Computed values

Mg3Al4O9 (Cmm2) was studied in DFT-HSE06, where its magnetic moment equals 0.00 μB/atom.